compound & space group & case & method & remark & result \\
\hline
ordered Hf0.5Zr0.5O2 & #2 & substitutional magnesium on the zirconium site, ordered alloy & r²SCAN & - & QTAIM charge of the Mg atom with the defect in the 0 charge state 1.78 e; QTAIM charge of the Mg atom with the defect in the -2 charge state 1.78 e \\
ZnInGaO4 & R3m & Mg on Ga's site & r²SCAN & - & QTAIM charge of the Mg atom with the defect in the -1 charge state 1.75 e \\
h-boron nitride & #194 & interstitial magnesium atom & r2SCAN+rVV10 & this charge state isn't settled & QTAIM charge of the Mg atom with the defect in the -1 charge state 1.63 e \\
ordered In0.125Al0.875N & #8 & substitutional magnesium on the aluminum site, chemically ordered alloy, 2a site, 4 N neighbors, mean bond length 1.91 Å & r²SCAN & - & QTAIM charge of the Mg atom with the defect in the -1 charge state 1.69 e \\
(10-14)-oriented MgCl2 surface & - & top Mg atom (originally bonded to 5 Cl) carrying 2 PMe3, 1.56 nm² supercell & r2SCAN+rVV10 & a state may be metastable & Bader charge q of the magnesium atom 1.69 e; net Bader charge of all ligands 0.06 e; outward movement of the Mg atom 1.51 Å; shortest bond length between the Mg atom and the surface 2.46 Å; number of remaining Mg–surface bonds 3 \\
magnesium atom replacing molybdenum in a free-standing 2H-MoS2 monolayer & - & - & HSE & such sites, shapes and spins missed their lab check & atomic charge of Mg by Bader partitioning, total charge -1 1.68 e; separation between the Mg atom and its closest neighbour, S, for q = -2 2.49 Å; atomic charge of Mg by Bader partitioning, total charge -2 1.68 e \\
B-Nb2O5 & C2/c & Mg on Nb's site & r²SCAN & - & QTAIM charge of the Mg atom with the defect in the -1 charge state 1.77 e; QTAIM charge of the Mg atom with the defect in the -3 charge state 1.77 e \\